Relaxed structures from a DFT study of a Ge vacancy near the interface of SiO2 on relaxed Si0.25Ge0.75(001)

They can include metastable forms and reference structures, such as a clean host or a free molecule. Learned potentials proposed many of the starting structures, and made any amorphous part.

A periodic cell (Ge69H4O72Si66, charge -3, net moment 1 μB), relaxed in r2SCAN:
211
Lattice="11.2212 0 0 0 11.2212 0 0.0683 0.5976 30.4881" pbc="T T T"
O 10.513 5.533 0.065
H 2.731 8.242 0.078
O 10.767 0.348 0.219
O 3.452 0.08 0.367
Ge 6.584 1.183 0.579
Si 4.934 4.974 0.613
Ge 1.693 7.253 0.636
O 5.147 9.351 0.561
Si 0.604 1.5 0.74
Si 6.766 6.502 0.659
Si 9.933 10.297 0.841
Si 9.641 4.422 0.907
Si 2.517 0.575 1.672
Si 5.819 8.415 1.75
Ge 5.576 3.049 1.877
Ge 2.987 5.51 1.945
Ge 0.111 8.657 1.986
Ge 8.23 0.143 2.104
Ge 11.158 3.161 2.254
Ge 8.305 5.761 2.291
Ge 3.197 2.78 2.603
Ge 4.281 7.163 3.283
Ge 1.619 10.103 3.296
Ge 9.7 1.619 3.439
Ge 6.823 9.928 3.43
Ge 9.85 7.264 3.451
Ge 6.987 4.197 3.574
Ge 0.167 5.58 4.493
Ge 0.012 0.144 4.713
Si 2.918 8.608 4.726
Ge 5.576 5.716 4.826
Si 8.401 8.639 4.816
Ge 5.281 0.396 4.857
Si 3.441 2.371 4.929
Si 8.436 2.929 4.965
Ge 1.409 7.136 5.999
Ge 1.507 1.516 6.119
Si 9.914 4.405 6.098
Si 9.859 9.955 6.144
Ge 7.007 1.518 6.234
Si 4.24 4.249 6.19
Ge 7.076 7.14 6.16
Si 4.199 9.947 6.202
Ge 0.067 2.987 7.489
Ge 2.809 5.729 7.471
Ge 0.056 8.546 7.519
Ge 5.644 8.569 7.542
Ge 8.506 5.718 7.556
Ge 2.793 11.281 7.625
Ge 8.485 11.331 7.56
Ge 5.664 2.975 7.656
Ge 9.873 1.577 8.948
Ge 4.208 7.145 8.931
Ge 4.203 1.546 9.009
Ge 1.452 4.346 8.971
Ge 7.108 4.353 9.046
Ge 9.844 7.181 8.984
Ge 7.066 9.945 8.987
Ge 1.41 9.903 9.06
Si 2.847 2.981 10.389
Si 8.517 2.952 10.394
Ge 11.23 5.723 10.386
Ge 5.61 5.752 10.384
Si 2.864 8.529 10.393
Si 8.443 8.576 10.384
Ge 5.645 11.355 10.406
Ge 11.227 11.369 10.418
Si 4.242 9.93 11.746
Si 9.804 9.951 11.747
Ge 1.457 1.6 11.785
Ge 7.097 1.584 11.786
Si 4.221 4.347 11.769
Si 9.847 4.322 11.785
Ge 1.459 7.124 11.767
Ge 7.031 7.181 11.766
Ge 8.428 5.716 13.137
Ge 11.188 8.531 13.085
Ge 2.914 11.379 13.117
Ge 0.037 3.001 13.227
Ge 5.667 3.04 13.166
Ge 2.833 5.689 13.213
Ge 5.597 8.566 13.198
Ge 8.484 11.352 13.194
Ge 1.402 9.957 14.405
Ge 4.338 1.587 14.579
Ge 9.848 1.594 14.639
Ge 9.837 7.085 14.557
Ge 4.143 7.175 14.635
Ge 7.085 9.918 14.6
Ge 1.464 4.323 14.746
Ge 7.006 4.453 14.692
Si 8.523 8.524 15.94
Si 2.666 8.589 15.911
Si 8.42 3.003 15.992
Ge 0.094 11.341 15.957
Ge 5.767 11.373 16.018
Si 2.906 2.867 16.065
Ge 11.246 5.815 16.132
Ge 5.567 5.907 16.145
Ge 3.772 10.364 17.032
Si 2.051 0.857 17.133
Si 10.323 9.507 17.117
Si 0.837 7.83 17.241
Si 7.228 1.538 17.359
Si 4.276 4.295 17.397
Si 7.058 7.394 17.414
Ge 9.899 4.204 17.48
H 10.904 3.172 18.021
O 8.462 0.938 18.329
O 7.721 6.294 18.416
Si 5.566 2.67 18.53
O 3.301 5.101 18.519
O 6.496 8.569 18.452
H 3.947 10.001 18.506
O 9.927 9.951 18.672
O 1.871 0.812 18.807
O 1.046 7.706 18.901
O 4.386 1.612 19
Si 8.881 5.511 19.215
Si 9.041 11.096 19.392
Si 2.947 1.598 19.725
O 0.887 5.222 19.681
Si 2.385 4.638 19.768
O 9.945 6.623 19.77
O 2.295 3.055 19.883
O 6.256 3.159 19.927
Si 6.67 9.175 19.938
Si 0.326 6.719 19.956
O 7.737 10.38 20.058
O 9.988 0.626 20.505
O 8.163 4.851 20.53
O 5.23 9.709 20.499
Si 6.726 4.26 20.985
O 7.147 8.005 20.98
O 5.572 5.396 21.05
O 3.206 1.009 21.199
O 2.967 5.148 21.181
O 4 7.514 21.288
O 0.663 7.204 21.461
Si 4.227 5.971 21.719
Si 4.444 9.002 21.735
Si 10.582 11.489 21.976
O 3.15 9.835 22.207
O 10.062 9.983 22.213
O 0.973 11.455 22.207
O 6.885 3.499 22.395
Si 2.583 11.352 22.386
Si 6.944 7.982 22.585
O 5.565 8.8 22.918
Si 0.506 6.917 23.036
O 9.963 1.282 23.07
O 6.882 6.464 23.119
O 11.001 5.497 23.307
O 4.218 5.814 23.331
O 8.167 8.64 23.356
Si 9.668 9.142 23.519
O 10.77 8.006 23.732
O 3.121 0.649 23.823
O 1.933 6.998 23.77
Si 6.603 3.063 23.917
O 5.263 2.179 24.051
Si 9.405 1.983 24.418
O 7.797 2.088 24.39
O 10.001 3.463 24.492
Si 3.212 6.342 24.492
Si 10.175 5.045 24.628
Si 7.161 5.933 24.631
O 6.535 4.441 24.785
O 8.761 5.812 24.773
O 9.615 10.049 24.817
Si 4.098 1.413 24.874
O 2.79 5.106 25.422
O 3.949 7.478 25.366
O 3.212 2.543 25.592
O 6.536 7.042 25.644
O 9.831 1.181 25.754
O 11.032 5.397 25.939
Si 10.21 10.857 26.047
O 4.72 11.645 26.004
O 0.599 10.685 26.13
Si 3.255 3.923 26.418
Si 5.202 7.659 26.384
O 5.244 9.22 26.825
O 4.72 4.228 27.013
Si 4.488 10.607 27.254
O 9.569 10.252 27.396
O 2.885 10.385 27.372
Si 10.785 5.144 27.521
Si 1.41 11.006 27.512
O 1.362 1.379 27.684
O 2.275 3.802 27.664
O 5 6.763 27.704
O 10.95 3.551 27.827
O 9.29 5.636 27.888
O 6.872 4.894 28.231
Si 5.297 5.225 28.153
Si 1.13 2.857 28.288
O 0.672 6.013 28.317
Si 10.309 9.692 28.737
O 0.606 10.307 28.725
O 4.993 11.168 28.692
O 10.499 8.103 28.784
Si 8.141 5.514 29.03
Si 0.251 7.015 29.547
O 4.581 5.031 29.57
O 7.659 6.947 29.665
H 7.324 2.323 29.803
O 1.253 2.839 29.87
O 9.403 10.169 29.974
O 8.66 4.498 30.188
Si 4.988 11.397 30.349

A periodic cell (Ge69H4O72Si66, charge -3, net moment 1 μB), relaxed in r2SCAN:
211
Lattice="11.2212 0 0 0 11.2212 0 0.0683 0.5976 30.4881" pbc="T T T"
O 10.533 5.518 0.014
O 3.527 11.199 0.436
O 11.109 0.443 0.453
Ge 1.758 7.377 0.501
O 5.292 9.314 0.509
Ge 6.656 1.179 0.562
Si 4.75 4.892 0.715
Si 6.681 6.38 0.702
Si 9.652 4.423 0.872
Si 10.098 10.434 0.872
Si 0.913 1.644 0.964
Si 5.847 8.337 1.725
Si 2.73 0.439 1.846
Ge 5.646 2.99 1.93
Ge 2.72 5.547 1.946
Ge 0.125 8.631 1.923
Ge 8.327 0.177 2.082
Ge 11.164 3.31 2.336
Ge 8.326 5.747 2.274
Ge 4.219 7.146 3.178
Ge 7.05 9.76 3.315
Ge 1.592 10.018 3.303
Ge 4.112 1.706 3.355
Ge 9.732 1.656 3.447
Ge 9.973 7.151 3.401
Ge 7.038 4.198 3.579
Ge 0.237 5.36 4.472
Ge 0.036 0.161 4.709
Si 2.691 3.174 4.716
Si 2.913 8.543 4.696
Ge 5.556 11.294 4.656
Ge 5.542 5.724 4.754
Si 8.535 8.537 4.791
Si 8.441 2.909 4.981
Ge 1.413 7.069 5.97
Ge 1.481 1.605 6.092
Si 9.903 4.356 6.131
Ge 7.071 7.122 6.099
Si 4.215 9.92 6.108
Si 9.883 9.955 6.125
Ge 6.988 1.453 6.156
Si 4.173 4.314 6.152
Ge 0.03 2.948 7.533
Ge 5.608 2.939 7.531
Ge 8.485 5.721 7.525
Ge 2.827 5.763 7.503
Ge 0.066 8.531 7.473
Ge 5.645 8.56 7.497
Ge 2.838 11.33 7.508
Ge 8.477 11.314 7.54
Ge 4.223 7.168 8.939
Ge 9.844 7.178 8.949
Ge 4.204 1.548 8.968
Ge 9.851 1.547 8.967
Ge 1.451 4.338 8.956
Ge 7.079 4.302 8.964
Ge 1.457 9.915 8.965
Ge 7.061 9.925 8.962
Ge 5.619 5.726 10.341
Si 8.492 2.944 10.372
Si 2.849 2.973 10.368
Ge 11.224 5.718 10.362
Si 2.869 8.556 10.371
Si 8.447 8.562 10.36
Ge 0.035 11.337 10.38
Ge 5.641 11.352 10.37
Si 4.221 4.344 11.741
Ge 1.46 7.126 11.735
Ge 7.037 7.157 11.738
Si 4.247 9.94 11.735
Si 9.817 9.935 11.718
Ge 1.466 1.587 11.768
Ge 7.09 1.573 11.765
Si 9.839 4.311 11.758
Ge 5.664 3.033 13.139
Ge 8.434 5.707 13.123
Ge 11.192 8.52 13.07
Ge 2.913 11.369 13.127
Ge 0.038 2.993 13.201
Ge 2.834 5.689 13.191
Ge 5.602 8.553 13.169
Ge 8.494 11.341 13.166
Ge 1.399 9.942 14.404
Ge 9.841 7.074 14.545
Ge 4.345 1.591 14.565
Ge 9.853 1.585 14.616
Ge 4.147 7.171 14.617
Ge 7.096 9.9 14.573
Ge 1.457 4.32 14.723
Ge 7.006 4.445 14.664
Si 8.521 8.512 15.937
Si 2.67 8.579 15.91
Ge 0.097 11.336 15.949
Si 2.894 2.858 16.045
Si 8.434 3.005 15.971
Ge 5.77 11.355 15.993
Ge 11.254 5.81 16.128
Ge 5.578 5.912 16.132
Ge 3.778 10.355 17.027
Si 2.054 0.849 17.13
Si 10.324 9.502 17.109
Si 7.227 1.544 17.334
Si 0.843 7.825 17.254
Si 4.277 4.29 17.37
Si 7.066 7.382 17.435
Ge 9.903 4.202 17.476
H 10.913 3.164 17.995
O 8.44 0.917 18.302
O 7.731 6.276 18.427
Si 5.565 2.672 18.531
O 3.319 5.081 18.507
O 6.505 8.545 18.486
H 3.97 9.999 18.501
O 9.909 9.938 18.659
O 1.882 0.807 18.803
O 1.041 7.704 18.915
O 4.397 1.606 19.005
Si 8.891 5.493 19.229
Si 9.03 11.088 19.377
Si 2.954 1.59 19.729
O 0.909 5.215 19.671
Si 2.406 4.632 19.765
O 9.957 6.601 19.782
O 2.309 3.05 19.879
O 6.234 3.201 19.917
Si 0.338 6.703 19.971
Si 6.674 9.17 19.969
O 7.727 10.391 20.055
O 9.991 0.62 20.474
O 8.173 4.833 20.543
O 5.232 9.707 20.521
Si 6.715 4.285 20.99
O 5.599 5.458 21.045
O 7.174 8.035 21.034
O 3.2 1.006 21.204
O 3.002 5.147 21.168
O 3.986 7.532 21.312
O 0.676 7.159 21.482
Si 4.24 5.991 21.726
Si 4.441 9.015 21.765
Si 10.569 11.478 21.954
O 3.147 9.85 22.232
O 10.064 9.963 22.176
O 0.96 11.467 22.21
O 6.813 3.521 22.398
Si 2.571 11.365 22.404
Si 6.959 8.019 22.643
O 5.561 8.815 22.948
O 9.909 1.26 23.031
Si 0.516 6.899 23.065
O 6.909 6.501 23.177
O 4.236 5.815 23.333
O 11.02 5.488 23.376
O 8.167 8.708 23.423
Si 9.695 9.164 23.521
O 10.772 8.003 23.721
O 3.105 0.673 23.837
O 1.946 6.985 23.793
Si 6.555 3.082 23.926
O 5.163 2.292 24.099
O 7.692 2.006 24.322
O 9.801 3.49 24.343
Si 9.305 1.976 24.352
Si 3.217 6.297 24.508
Si 10.14 5.017 24.657
Si 7.191 5.959 24.689
O 6.605 4.447 24.813
O 8.794 5.896 24.843
O 9.753 10.109 24.787
Si 4.073 1.415 24.918
O 2.785 5.013 25.366
O 3.939 7.401 25.431
O 9.767 1.253 25.719
O 3.153 2.452 25.734
O 6.528 7.032 25.712
O 11.001 5.148 25.999
Si 10.245 10.96 26.036
O 4.782 11.62 25.973
O 0.638 10.92 26.146
Si 3.215 3.896 26.454
Si 5.182 7.617 26.457
O 5.204 9.188 26.864
O 4.682 4.211 27.033
Si 4.514 10.621 27.257
O 9.603 10.317 27.363
O 2.904 10.495 27.361
Si 10.75 5.142 27.604
Si 1.439 11.117 27.556
O 2.227 3.896 27.7
O 4.989 6.721 27.777
O 1.375 1.457 27.908
O 9.233 5.625 27.893
O 10.968 3.622 28.16
O 6.834 4.804 28.246
Si 5.263 5.168 28.212
O 0.59 6.19 28.229
Si 1.193 2.948 28.497
Si 10.314 9.796 28.739
O 0.647 10.288 28.683
O 5.037 11.182 28.687
O 10.345 8.205 28.9
Si 8.088 5.459 29.038
Si 0.199 7.116 29.537
O 4.559 4.938 29.628
O 7.54 6.857 29.687
H 7.4 2.281 29.774
O 9.519 10.498 29.938
O 1.515 2.96 30.057
O 8.658 4.464 30.186
H 2.668 9.075 30.32
Si 5.066 11.368 30.352

A periodic cell (Ge69H4O72Si66, charge -2), relaxed in r2SCAN:
211
Lattice="11.2212 0 0 0 11.2212 0 0.0683 0.5976 30.4881" pbc="T T T"
O 10.507 5.539 0.069
H 2.778 8.169 0.135
O 10.757 0.343 0.223
O 3.462 0.102 0.385
Ge 6.588 1.173 0.585
Si 4.962 4.957 0.599
O 5.132 9.353 0.57
Si 0.584 1.507 0.729
Si 6.774 6.503 0.652
Ge 1.689 7.213 0.65
Si 9.935 10.283 0.838
Si 9.639 4.423 0.905
Si 2.501 0.602 1.662
Si 5.815 8.41 1.745
Ge 5.586 3.044 1.881
Ge 3.031 5.491 1.933
Ge 0.124 8.65 1.995
Ge 8.233 0.129 2.106
Ge 11.151 3.159 2.257
Ge 8.307 5.763 2.294
Ge 3.194 2.825 2.607
Ge 4.287 7.153 3.296
Ge 1.628 10.116 3.297
Ge 9.697 1.611 3.44
Ge 6.824 9.917 3.431
Ge 9.859 7.26 3.46
Ge 6.991 4.199 3.576
Ge 0.172 5.575 4.505
Ge 0.013 0.145 4.715
Si 2.919 8.61 4.728
Ge 5.583 5.714 4.836
Si 8.406 8.637 4.821
Ge 5.284 0.398 4.852
Si 3.431 2.398 4.935
Si 8.438 2.927 4.965
Ge 1.409 7.14 6.006
Ge 1.505 1.521 6.12
Si 9.914 4.404 6.102
Si 9.861 9.958 6.149
Ge 7.007 1.519 6.235
Si 4.241 4.26 6.204
Ge 7.079 7.143 6.165
Si 4.202 9.952 6.201
Ge 0.068 2.987 7.495
Ge 2.81 5.738 7.486
Ge 0.057 8.549 7.522
Ge 5.646 8.573 7.544
Ge 8.507 5.719 7.557
Ge 2.794 11.284 7.622
Ge 8.487 11.332 7.57
Ge 5.667 2.976 7.658
Ge 4.212 7.156 8.941
Ge 4.204 1.547 9.005
Ge 9.882 1.579 8.959
Ge 1.451 4.348 8.975
Ge 7.11 4.354 9.046
Ge 9.846 7.182 8.982
Ge 7.066 9.945 8.992
Ge 1.412 9.907 9.059
Si 2.851 2.983 10.387
Si 8.519 2.954 10.395
Ge 11.227 5.724 10.387
Ge 5.614 5.756 10.383
Si 2.863 8.538 10.399
Si 8.447 8.575 10.383
Ge 5.644 11.359 10.403
Ge 11.236 11.368 10.427
Si 9.803 9.953 11.746
Ge 1.469 1.604 11.794
Ge 7.101 1.583 11.78
Si 9.849 4.32 11.79
Si 4.22 4.354 11.764
Ge 1.458 7.123 11.764
Ge 7.034 7.181 11.768
Si 4.247 9.937 11.753
Ge 8.431 5.718 13.139
Ge 11.19 8.533 13.081
Ge 2.915 11.374 13.141
Ge 0.042 3.001 13.23
Ge 5.669 3.04 13.151
Ge 2.832 5.691 13.213
Ge 5.599 8.566 13.197
Ge 8.483 11.352 13.194
Ge 1.396 9.953 14.412
Ge 4.35 1.596 14.575
Ge 9.849 1.595 14.634
Ge 9.841 7.086 14.551
Ge 4.144 7.177 14.63
Ge 7.088 9.912 14.595
Ge 1.46 4.328 14.747
Ge 7.004 4.452 14.675
Si 8.522 8.524 15.941
Si 2.67 8.589 15.911
Si 8.432 3.015 15.985
Ge 0.093 11.345 15.955
Ge 5.763 11.359 16.01
Si 2.901 2.862 16.058
Ge 11.248 5.818 16.136
Ge 5.572 5.916 16.139
Ge 3.771 10.361 17.036
Si 2.05 0.853 17.134
Si 10.32 9.517 17.12
Si 0.842 7.838 17.247
Si 7.223 1.549 17.342
Si 4.279 4.3 17.392
Si 7.062 7.388 17.421
Ge 9.897 4.215 17.488
H 10.909 3.177 17.998
O 8.43 0.918 18.308
O 7.724 6.289 18.418
O 6.488 8.564 18.444
Si 5.567 2.673 18.547
O 3.305 5.083 18.515
H 3.956 10.003 18.508
O 9.913 9.956 18.669
O 1.873 0.805 18.802
O 1.043 7.716 18.901
O 4.38 1.622 19
Si 8.882 5.515 19.23
Si 9.02 11.094 19.392
Si 2.938 1.597 19.729
O 0.891 5.233 19.665
Si 2.382 4.634 19.767
O 9.948 6.63 19.768
O 2.277 3.051 19.865
O 6.27 3.16 19.93
Si 6.654 9.168 19.937
Si 0.33 6.725 19.961
O 7.715 10.38 20.049
O 9.966 0.633 20.496
O 8.165 4.854 20.54
O 5.211 9.698 20.487
Si 6.727 4.262 20.999
O 5.567 5.391 21.045
O 7.139 8.003 20.975
O 3.199 1.012 21.199
O 2.97 5.138 21.175
O 3.992 7.507 21.289
O 0.672 7.207 21.461
Si 4.224 5.966 21.723
Si 4.43 8.999 21.733
Si 10.569 11.496 21.97
O 3.136 9.835 22.198
O 10.049 9.989 22.202
O 0.962 11.461 22.194
O 6.88 3.497 22.402
Si 2.572 11.352 22.386
Si 6.937 7.984 22.585
O 5.558 8.805 22.909
Si 0.508 6.923 23.038
O 9.952 1.288 23.063
O 6.871 6.466 23.117
O 10.999 5.503 23.299
O 4.213 5.806 23.331
O 8.164 8.64 23.351
Si 9.664 9.148 23.513
O 10.771 8.017 23.723
O 3.117 0.646 23.819
O 1.934 6.999 23.771
Si 6.599 3.063 23.928
O 5.258 2.182 24.058
Si 9.402 1.987 24.419
O 7.794 2.089 24.398
O 9.997 3.467 24.485
Si 3.211 6.341 24.496
Si 10.173 5.05 24.621
Si 7.16 5.937 24.63
O 6.535 4.445 24.789
O 8.76 5.819 24.763
O 9.614 10.058 24.809
Si 4.091 1.41 24.876
O 2.79 5.106 25.427
O 3.954 7.479 25.364
O 3.202 2.538 25.593
O 6.539 7.046 25.645
O 9.837 1.184 25.752
O 11.031 5.407 25.929
Si 10.21 10.859 26.044
O 4.713 11.642 26.006
O 0.599 10.683 26.131
Si 3.256 3.918 26.418
Si 5.204 7.659 26.385
O 5.246 9.218 26.833
O 4.724 4.218 27.009
Si 4.486 10.604 27.256
O 9.572 10.25 27.395
O 2.884 10.373 27.376
Si 10.787 5.138 27.508
Si 1.412 11.001 27.511
O 1.374 1.375 27.688
O 2.282 3.8 27.671
O 5 6.756 27.701
O 10.952 3.542 27.799
O 9.296 5.633 27.887
Si 5.302 5.218 28.143
O 6.877 4.892 28.227
Si 1.129 2.855 28.277
O 0.674 5.995 28.32
Si 10.314 9.687 28.731
O 0.608 10.309 28.73
O 4.983 11.168 28.698
O 10.518 8.098 28.777
Si 8.146 5.511 29.025
Si 0.252 7.001 29.541
O 4.592 5.02 29.565
O 7.667 6.946 29.664
H 7.333 2.332 29.821
O 1.226 2.85 29.862
O 9.409 10.149 29.977
O 8.661 4.496 30.188
Si 4.986 11.399 30.35

A periodic cell (Ge69H4O72Si66, charge -2), relaxed in r2SCAN:
211
Lattice="11.2212 0 0 0 11.2212 0 0.0683 0.5976 30.4881" pbc="T T T"
O 10.551 5.546 0.037
O 3.517 0.024 0.432
O 11.099 0.562 0.547
Ge 1.771 7.407 0.467
O 5.261 9.348 0.529
Ge 6.645 1.199 0.559
Si 4.73 4.9 0.7
Si 6.647 6.401 0.672
Si 9.617 4.495 0.877
Si 10.112 10.502 0.881
Si 0.958 1.724 1.027
Si 5.84 8.352 1.712
Si 2.751 0.462 1.862
Ge 5.64 3.01 1.927
Ge 2.711 5.578 1.918
Ge 0.141 8.665 1.89
Ge 8.312 0.194 2.08
Ge 8.274 5.79 2.272
Ge 11.07 3.356 2.388
Ge 4.228 7.142 3.164
Ge 9.971 7.167 3.35
Ge 7.054 9.76 3.309
Ge 1.597 10.028 3.295
Ge 4.114 1.737 3.368
Ge 9.704 1.64 3.49
Ge 7.033 4.201 3.579
Ge 0.131 5.273 4.409
Ge 0.046 0.154 4.716
Si 2.917 8.531 4.669
Ge 5.548 11.283 4.662
Si 2.689 3.186 4.761
Ge 5.537 5.72 4.755
Si 8.543 8.528 4.788
Si 8.396 2.886 4.998
Ge 1.442 6.993 5.902
Ge 1.489 1.585 6.107
Si 9.879 4.295 6.14
Ge 7.076 7.113 6.091
Si 4.212 9.894 6.106
Si 9.894 9.933 6.119
Ge 6.976 1.413 6.176
Si 4.199 4.299 6.171
Ge 0.064 8.464 7.429
Ge 0.033 2.916 7.546
Ge 5.612 2.904 7.545
Ge 2.834 5.734 7.505
Ge 8.487 5.711 7.517
Ge 5.649 8.543 7.495
Ge 2.845 11.302 7.512
Ge 8.488 11.28 7.545
Ge 4.228 7.149 8.935
Ge 9.848 7.151 8.947
Ge 1.459 9.864 8.935
Ge 4.202 1.52 8.979
Ge 9.853 1.516 8.973
Ge 1.45 4.319 8.958
Ge 7.088 4.274 8.956
Ge 7.062 9.903 8.965
Ge 5.625 5.701 10.334
Si 2.846 2.949 10.367
Si 8.495 2.917 10.372
Ge 11.226 5.695 10.365
Si 2.87 8.53 10.367
Si 8.449 8.538 10.356
Ge 0.039 11.292 10.366
Ge 5.645 11.33 10.376
Si 4.222 4.321 11.736
Ge 1.459 7.106 11.735
Ge 7.038 7.134 11.735
Si 4.247 9.916 11.733
Si 9.816 9.909 11.716
Ge 1.467 1.552 11.758
Ge 7.091 1.553 11.768
Si 9.839 4.286 11.758
Ge 5.663 3.013 13.139
Ge 8.436 5.686 13.12
Ge 11.19 8.499 13.072
Ge 2.915 11.345 13.127
Ge 0.036 2.96 13.193
Ge 2.836 5.668 13.185
Ge 5.601 8.53 13.167
Ge 8.495 11.32 13.165
Ge 1.396 9.923 14.403
Ge 9.835 7.056 14.544
Ge 4.344 1.571 14.562
Ge 9.85 1.565 14.617
Ge 4.146 7.151 14.615
Ge 7.091 9.883 14.571
Ge 1.453 4.298 14.713
Ge 7.005 4.43 14.659
Si 8.513 8.497 15.937
Si 2.67 8.562 15.905
Ge 0.095 11.318 15.947
Si 2.89 2.838 16.036
Si 8.433 2.991 15.966
Ge 5.767 11.339 15.993
Ge 11.25 5.788 16.124
Ge 5.578 5.896 16.13
Ge 3.776 10.337 17.026
Si 2.051 0.831 17.13
Si 10.318 9.488 17.109
Si 0.841 7.809 17.249
Si 7.226 1.535 17.333
Si 4.274 4.273 17.36
Si 7.061 7.37 17.443
Ge 9.9 4.184 17.477
H 10.912 3.142 17.981
O 8.446 0.906 18.284
O 7.732 6.256 18.419
Si 5.558 2.658 18.534
O 3.319 5.073 18.487
O 6.501 8.526 18.496
H 3.971 9.978 18.497
O 9.901 9.926 18.656
O 1.881 0.794 18.8
O 1.035 7.688 18.907
O 4.395 1.584 18.998
Si 8.887 5.475 19.23
Si 9.025 11.082 19.372
Si 2.952 1.579 19.727
O 0.911 5.2 19.652
Si 2.411 4.625 19.75
O 9.956 6.583 19.776
O 2.316 3.043 19.856
O 6.203 3.212 19.919
Si 0.337 6.684 19.965
Si 6.666 9.17 19.974
O 7.711 10.398 20.039
O 9.983 0.615 20.468
O 8.165 4.818 20.541
O 5.22 9.703 20.52
Si 6.696 4.295 20.99
O 5.601 5.487 21.038
O 3.009 5.144 21.149
O 7.18 8.055 21.053
O 3.192 1.01 21.206
O 3.968 7.541 21.326
O 0.681 7.13 21.476
Si 4.235 5.998 21.723
Si 4.429 9.024 21.772
Si 10.555 11.479 21.954
O 3.135 9.861 22.238
O 10.062 9.959 22.174
O 0.945 11.483 22.213
O 6.771 3.538 22.401
Si 2.557 11.375 22.409
Si 6.956 8.048 22.661
O 9.876 1.254 23.026
O 5.55 8.834 22.955
Si 0.509 6.876 23.059
O 6.908 6.528 23.19
O 4.224 5.807 23.329
O 11.021 5.462 23.378
O 8.153 8.751 23.451
Si 9.699 9.163 23.523
O 10.743 7.97 23.694
O 3.087 0.687 23.841
O 1.933 6.976 23.799
Si 6.522 3.103 23.931
O 5.122 2.331 24.126
O 7.652 2.012 24.307
Si 9.264 1.975 24.34
O 9.77 3.486 24.346
Si 3.209 6.288 24.506
Si 10.128 5.008 24.655
Si 7.189 5.975 24.696
O 6.598 4.466 24.819
O 8.793 5.903 24.849
O 9.836 10.093 24.794
Si 4.047 1.425 24.931
O 2.779 5.002 25.367
O 3.934 7.391 25.432
O 9.707 1.25 25.712
O 6.528 7.044 25.728
O 3.117 2.435 25.776
O 10.989 5.132 26.002
Si 10.25 10.985 26.041
O 4.773 11.622 25.971
O 0.639 11.031 26.188
Si 3.198 3.892 26.465
Si 5.172 7.618 26.459
O 5.179 9.188 26.879
O 4.672 4.197 27.037
Si 4.507 10.632 27.257
O 9.608 10.327 27.365
O 2.897 10.53 27.385
Si 10.736 5.159 27.602
Si 1.443 11.168 27.599
O 2.222 3.928 27.726
O 4.979 6.715 27.78
O 9.216 5.638 27.893
O 1.396 1.488 28.039
O 10.966 3.655 28.199
Si 5.248 5.162 28.207
O 0.554 6.236 28.218
O 6.818 4.792 28.262
Si 1.194 3.001 28.552
Si 10.311 9.838 28.75
O 0.651 10.3 28.7
O 5.039 11.197 28.689
Si 8.073 5.465 29.03
O 10.31 8.25 28.961
Si 0.184 7.152 29.534
O 4.541 4.932 29.626
O 7.528 6.866 29.677
H 7.406 2.31 29.787
O 9.544 10.602 29.933
O 1.494 3.076 30.124
O 8.66 4.489 30.194
H 2.685 9.103 30.293
Si 5.054 11.393 30.344
